an extra Ru atom in amorphous Ni50Zr50 (relaxed from the largest voids, mean over sites) was studied in r²SCAN (remark: this method missed its lab check; a learned potential made the glass; other atoms move most in some hops; some hops don't start from their lowest state; single hops understate the barrier to diffusion), where its energy barrier of the most facile single hop equals 0.86 eV.
Within PBE0-D3(BJ) on r2SCAN+rVV10 geometries, the reaction Zr-O + HCl → Zr-Cl + H-O of one molecule with one Zr-O bond in amorphous ZrO2 (at one 2.02 Å bond picked as typical, with the attacked Zr bonded to 7 O, and the leaving O to 3 Zr at angles of 107° and 145° to the bond) (remark: a learned potential made the glass) is found to have a calculated electronic gap of the cell at k = 0 before the gas molecule enters of 5.95 eV.
Within HISS, nitrogen substituted for oxygen near the interface of amorphous Al₂O₃ with the (001) face of bixbyite In₂O₃ (2.5 Å deep in bixbyite-phase In₂O₃, relative to interface 1) (remark: one site in one model; a metastable level in HSE06; the same calculation in HSE06 missed its lab check) is found to have a charge-transition level (+3/+2) above the valence band edge of bixbyite In₂O₃ of 2.08 eV, a charge-transition level (+2/+1) above the valence band edge of bixbyite In₂O₃ of 2.36 eV and a charge-transition level (+1/0) above the valence band edge of bixbyite In₂O₃ of 1.77 eV.
single gold adatom on a suspended pristine graphene membrane (at its landing site) was studied in r2SCAN+rVV10, where its net atomic charge of Au from Bader analysis equals -0.07 e, its Hirshfeld atomic spin moment, Au equals 0.78 μB, its total magnetization equals 1 μB and its nearest-neighbor Au–C distance equals 2.36 angstrom.
a regular Si-Si bond with added H near the interface of SiO2 on Si(001) (at a depth of 0.2 Å in amorphous SiO₂ from interface 2) was studied in HSE06 (remark: one site in one model; the passivant doesn't stay bonded at the defect; the defect moves or rebonds away from this site; not checked against measurements), where its detachment energy of hydrogen as a free atom, with the charge state staying at 0 equals 1.10 eV, its energy gained on binding a free hydrogen atom when the Fermi level lies at the valence band maximum of silicon equals 1.93 eV and its H binding energy with respect to the isolated atom, Fermi energy at the centre of the Si band gap (positive if binding is favourable) equals 1.36 eV.
the reaction Mo(CH₃)Cl₄* + H* → MoCl₄* + CH₄* on the Mo(321) surface was studied in RPBE//rev-vdW-DF2 (remark: this method puts whole depositions too far uphill), where its ΔrE for separately adsorbed species equals -0.16 eV.
B on Si's site next to Te on Si's site in diamond cubic Si (Fd-3m) (charge 0, Cs but nearly C3v symmetry, local vibrational mode: the 2nd highest of 2) was studied in PBEsol at r2SCAN's lattice, where its harmonic wavenumber for a supercell of 64 lattice sites with single-k-point sampling equals 615 cm⁻¹.
Within ωB97M-V//ωB97X-D3(BJ), the gas-phase ion-pair formation e⁻ + BuPO3H2 → nBu⁺ (rearranged) + PO(OH)2⁻ + e⁻ (parent molecule: butylphosphonic acid) (remark: not checked against measurements) is found to have a thermochemical reaction threshold ΔE(0 K) of 8.43 eV.
Within optB88-vdW//rev-vdW-DF2, CH₃CH(CH₃)NCHCHNC(CH₂)CH₃ adsorbed on δ-Ni₂Si(100) (b < a < c setting) with Ni termination (remark: the same calculation in rev-vdW-DF2 missed its lab check) is found to have a ΔE_ads (negative for stable adsorption) of -2.98 eV and a formation energy (gas-phase references: CH₄, NH₃, H₂) of 6.50 eV.
Within transition-state theory on RPBE with rev-vdW-DF2's prefactor, one C atom adsorbed on bare β-Mo₂N-type tetragonal W₂N(001) (remark: the same calculation in r2SCAN+rVV10 missed its lab check on barriers; the adatom is metastable, as it's lower once it enters or rearranges the surface; the surface is metastable, as it has a lower form) is found to have a per-path rate constant for hopping in the lowest-barrier direction at 25 °C of 7.6e-07 s⁻¹, a per-path rate constant for hopping in the lowest-barrier direction at 100 °C of 0.0051 s⁻¹, a per-path rate constant for hopping in the lowest-barrier direction at 250 °C of 120 s⁻¹ and a per-path rate constant for hopping in the lowest-barrier direction at 400 °C of 30000 s⁻¹.
Within HSE06 on r2SCAN geometries, an H atom (neighbours In at 1.77 Å (which has 4 O), Ga at 1.94 Å (4 O); nearest O at 2.34 and 2.50 Å) at interstitial H (charge -1; as H on metal; nearest metals In at 1.8 Å, Ga at 1.9 Å, Ga at 3.2 Å, In at 3.3 Å and Ga at 3.7 Å) in amorphous oxide of In and Ga in the atomic ratio 1:2 (remark: such values missed their lab check, which had only other elements; a learned potential made the glass; usually not the lowest form at this charge) is found to have a ²H quadrupolar coupling constant (C_Q) of 0.078 MHz and an asymmetry parameter of the nuclear quadrupole interaction of 0.07.
the reaction RuCp2(g) + 2 HCHO(g) → Ru(s) + 5 C2H2(g) + 2 CO(g) + 2 H2(g) was studied in RPBE//rev-vdW-DF2 (remark: this method missed its lab check, putting depositions too far uphill), where its electronic energy of reaction equals 10.38 eV, its Gibbs free energy of reaction at 200 °C and 1 bar partial pressure of each gas equals 5.03 eV, its Gibbs free energy of reaction at 300 °C and 1 bar partial pressure of each gas equals 4.07 eV and its Gibbs free energy of reaction at 400 °C and 1 bar partial pressure of each gas equals 3.11 eV.
Within LC-ωPBE-D3(BJ)/SMD//B3LYP-D4, the aqueous scission of the silicon–oxygen bond in Si(OH)₂F-OSi(OH)₃ (a molecular model for SiO₂) by HF in the presence of H₃O⁺ (extra explicit H2O: 3, etchant: 1 mol/L, preassociated, mechanism: associative) (remark: this method missed its lab check) is found to have a Gibbs free energy of the reactant complex relative to the separated reactants at 25 °C of 28.5 kJ mol⁻¹, a Gibbs free energy of the first transition state (Si-F bond formation and H transfer) relative to the separated reactants at 25 °C of 43.2 kJ mol⁻¹, a G(first intermediate, adduct) − G(separated reactants) at 25 °C of 32.5 kJ mol⁻¹, a relative Gibbs energy of TS2 (hydrogen transfer, 25 °C, separated reactants as zero) of 35.2 kJ mol⁻¹, a G_rel of intermediate 2 (adduct, 25 °C, reference: reactants at infinite separation) of 33.8 kJ mol⁻¹ and a free energy of the third transition state (Si-O bond breaking) with respect to the isolated reactants at 25 °C of 44.5 kJ mol⁻¹.
Within PBEsol on rescaled r2SCAN geometries, one Cl atom captured by the Si monovacancy in titanium silicide TiSi₂ (Fddd) (chlorine with 5 Ti and 9 Si in its coordination shell) (remark: not checked against measurements) is found to have a ZPE-uncorrected E_bind(Cl_i–vacancy) with attraction taken as positive of 5.37 eV and an energy released when the vacancy captures an interstitial Cl atom (positive if exothermic, with r²SCAN zero-point correction) of 5.37 eV.
Within r2SCAN+rVV10, the reaction Si-C + HBr → Si-Br + H-C of one molecule with one Si-C bond in non-crystalline SiCN hydrogenated to 39 at.% H (cell formula Si₃₆N₂₂C₂₈H₅₄) (at one 1.87 Å bond picked for a low product, with the attacked Si bonded to 1 H, 1 N and 2 C, and the leaving C to 4 Si at angles of 104°, 108° and 129° to the bond) (remark: the glass is a bond-switching model; the highest of 2 saddles) is found to have a transition-state ΔZPE with respect to the free molecule and the bare glass of -0.04 eV.
SiH₃F/CoSi(100) with mixed Co/Si termination was studied in detailed balance with unit sticking on RPBE//rev-vdW-DF2 (remark: the same calculation in rev-vdW-DF2 missed its lab check on binding energies; some starts fell apart, so it may be short-lived), where its lg(k_des/s⁻¹) at T = 200 °C equals 9.7, its lg(k_des/s⁻¹) at T = 300 °C equals 10.8 and its lg(k_des/s⁻¹) at T = 400 °C equals 11.5.
Interstitial He at the intrinsic stacking fault on (111) in AlAs (F-43m) (charge 0) was studied in r²SCAN, where its Bader charge on He at the most stable fault site equals -0.07 e, its distance between helium and its closest atom at the energetically most favorable site in the fault equals 2.592 angstrom, its QTAIM charge of He at a site remote from the fault equals -0.08 e, its nearest-neighbor distance of He far from the fault equals 2.504 angstrom and its defect relaxation volume away from the fault, in the bulk-like region equals 4.0 Å3.
A W atom (bonded to O and 4 Cl) of gaseous tetrachlorooxotungsten (WOCl4) (single molecule in vacuum) was studied in r2SCAN on r2SCAN+rVV10 geometries, where its Bader atomic charge q(W) in the electronic ground state equals 2.55 e and its QTAIM charge of W in the presence of the core hole, including the hole's charge equals 2.27 e.
Zn on Ga's site in β-Ga2O3 (C2/m) (on the 4i site with 4 O neighbours at a mean 1.85 Å) was studied in DD-RSH-CAM, where its shortest Zn–O bond length, q = +1 equals 1.85 angstrom, its off-center displacement of Zn (charge state +1) equals 0.24 angstrom, its shortest Zn–O bond length, q = 0 equals 1.89 angstrom, its off-center displacement of Zn (charge state 0) equals 0.16 angstrom, its shortest Zn–O bond length, q = -1 equals 1.92 angstrom and its off-center displacement of Zn (charge state -1) equals 0.01 angstrom.
Within r2SCAN+rVV10, interstitial N at the coincidence interface of NiAl(110) with two sheets of graphene (1 solute per 1.04 nm², 9:20 surface-cell coincidence, twist 30°, graphene strain 0.8% and -1.2%) (remark: not checked against measurements; an idealized interface, with no sites tried inside the graphene) is found to have an E_seg^FS, interstitial solute from bulk NiAl to the NiAl fracture surface (negative = bound) of -1.77 eV.
the first intermediate in the aqueous cleavage of the Si-O bond of Si(OSiH3)2Cl-OSiH3 (a cluster model of SiO2) by water (helped by H3PO4) (3 further explicit waters, etchant at 1 mol/L, associative path; at this point: adduct) was studied in B3LYP-D4/C-PCM (remark: a structure keeps a stray imaginary mode), where its Si-O bond distance (bond to the leaving group) equals 1.620 angstrom.
Within transition-state theory on r2SCAN+rVV10, the reaction C4H7O* + H2 → butanal + H* at a full inhibitor layer of butanal (bound by butanal → C4H7O* + ½ H2; 4.0 per nm²) on bare W(110) slab (cell footprint 1.48 nm², gas pressure set to 10 Pa) (remark: this method missed its lab check on layers' densities and losses) is found to have an Arrhenius activation energy for desorption of the gaseous product at 250 °C of 2.39 eV, a log10 of the product desorption prefactor in s⁻¹ (250 °C) of 18.9 and a log10(k_des/s⁻¹) of the gaseous product at 250 °C of -4.1.
the Σ75 (7-51)[11-2] symmetric tilt grain boundary in CsCl-type IrAl was studied in PBEsol (remark: not checked against measurements), where its grain-boundary energy, γGB equals 1.550 J/m^2.
Interstitial F in TiAlN2 (I41/amd) (F takes a site of N and pushes that atom out, under 1 bar each of HF and H2, if no compound forms) was studied in RPBE on rescaled r2SCAN geometries (remark: not checked against measurements), where its log₁₀ ceq (dissolved F atoms per host atom, T = 100 °C) equals -66.9, its log₁₀ ceq (dissolved F atoms per host atom, T = 400 °C) equals -39.2 and its log₁₀ ceq (dissolved F atoms per host atom, T = 800 °C) equals -26.2.
Within B2GP-PLYP-D3(BJ)//ωB97X-D3(BJ), ion-pair production in the gas phase (e + TeH(SH) → TeH⁺ + SH⁻ + e) (remark: not checked against measurements) is found to have a thermochemical reaction threshold ΔE(0 K) of 8.86 eV.
an isolated pair of neutral W and Pb atoms (lowest electronic state found, relative to the separate atoms) was studied in scalar-relativistic PBE0 (remark: not checked against measurements; lacks spin-orbit coupling, which matters here), where its interaction energy at a separation of 1.2 Å equals 146.9 eV, its interaction energy at a separation of 1.3 Å equals 97.35 eV, its interaction energy at a separation of 1.4 Å equals 64.79 eV, its interaction energy at a separation of 1.5 Å equals 42.82 eV, its interaction energy at a separation of 1.6 Å equals 28.05 eV and its interaction energy at a separation of 1.8 Å equals 11.25 eV.
Within PBEsol on r2SCAN+rVV10 geometries, an anatase-type TiO₂–SnO₂ superlattice with (100) stacking (1 and 1 cation planes in turn, stress-free, space group Pmma, the ideal anatase cell's axes) (remark: not checked against measurements) is found to have an average tin Born charge along a of 3.98 e, an average Born effective charge of Sn along the b axis of 4.14 e, a ⟨Z*cc⟩ of Sn of 4.91 e, an average titanium Born charge along a of 6.62 e, an average Born effective charge of Ti along the b axis of 6.09 e and a ⟨Z*cc⟩ of Ti of 4.80 e.
Within r2SCAN molecular dynamics, the recoil ejection of O from the surface of bare monoclinic HfO2(-111) (kick along the outward normal to the O atom, which has 2 O-Hf bonds to the surface and is outermost, 1.31 nm² cell at 0 K, one trajectory after a recoil of 10.97 eV) is found to have a potential energy gain after 4.82 fs of 1.89 eV, a potential energy gain after 10.41 fs of 4.93 eV, a potential energy gain after 16.16 fs of 6.87 eV, a potential energy gain after 24.59 fs of 7.99 eV, a potential energy gain after 34.21 fs of 8.56 eV and a potential energy gain after 44.91 fs of 8.92 eV.
oxygen vacancy with incorporated nitrogen near the interface between amorphous HfO₂ and the amorphous In₃GaZn₂O₈ beneath it (at a depth of 6.4 Å in amorphous In₃GaZn₂O₈ from interface 1) was studied in r²SCAN (remark: one site in one model; one charge is only metastable; the glass itself may hold the carrier; includes a wider rearrangement of the stack; the same calculation in HSE06 missed its lab check), where its thermodynamic transition level ε(+2/+1) relative to the valence band maximum of amorphous In₃GaZn₂O₈ equals 1.43 eV.
CH3CH2CH2CH adsorbed on Al-terminated γ-TiAl(110) was studied in r2SCAN+rVV10//rev-vdW-DF2 (remark: the same calculation in rev-vdW-DF2 missed its lab check; the slab's lower magnetic state isn't used), where its reaction energy of formation from gaseous CH₄ and gaseous H₂ equals 2.71 eV.
Within LAK on r2SCAN geometries, a Ga atom (with a share of the trapped electrons; neighbours O at 1.89, 1.90 and 1.90 Å; nearest metal In at 2.59 Å; 2.83 Å from the defect) at interstitial H (charge -1; as a hydroxyl; nearest metals Zn at 2.3 Å, Zn at 2.4 Å, Ga at 2.7 Å, Zn at 2.7 Å and Ga at 2.7 Å) in non-crystalline In–Ga–Zn oxide with [In]:[Ga]:[Zn] = 2:2:1 (remark: such values missed their lab check; a learned potential made the glass; the structure isn't a minimum in HSE06; metals trap two of the electrons, and in HSE06 such forms are almost never as stable as charge +1) is found to have a NQCC C_Q for Ga-71 of -16.7 MHz and an asymmetry parameter of the nuclear quadrupole interaction of 0.31.
a free-standing (110) film of 12 cation layers cut from cubic (fluorite, Fm-3m) CeO2 (bare) was studied in r2SCAN+rVV10 (remark: not checked against measurements), where its avg. bond length (cation layer no. 1 from the surface, top/bottom avg.) equals 2.274 angstrom, its avg. bond length (cation layer no. 2 from the surface, top/bottom avg.) equals 2.351 angstrom, its avg. bond length (cation layer no. 3 from the surface, top/bottom avg.) equals 2.348 angstrom, its avg. bond length (cation layer no. 4 from the surface, top/bottom avg.) equals 2.351 angstrom, its avg. bond length (cation layer no. 5 from the surface, top/bottom avg.) equals 2.349 angstrom and its avg. bond length (cation layer no. 6 from the surface, top/bottom avg.) equals 2.350 angstrom.